According to r2SCAN+rVV10, the etch step (*O)2SiF2 + COF2(g) → (*O)SiF3 + *OCOF (COF2 breaking the Si-O back bond) on amorphous SiO2 with 4.1 F per nm² (at the Si that starts bonded to F at 1.56, F at 1.58, O at 1.60 and O at 1.61 Å, whose 1.61 Å bond breaks, 1.45 nm² cell) (remark: one patch of a glass that a learned potential made; one site of one small amorphous model; the surface is metastable, as it has a lower form) has a zero-point vibrational energy (ZPVE) correction to the barrier height from the adsorbed state of -0.02 eV, a vibrational zero-point correction to the saddle-point energy relative to the infinitely separated reactants of 0.00 eV, a ZPE correction to the reactant adsorption energy of 0.02 eV and a zero-point vibrational energy (ZPVE) contribution to the reaction energy from isolated reactants to product of 0.04 eV.